Calculated properties

crystal	symmetry	system	functional	ΔE_sub [eV]
HfZrGa6	P4/mmm	Al substituting for Ga (next to 8 Ga and 4 Hf), 1 in 24	DFT (r2SCAN)	-0.06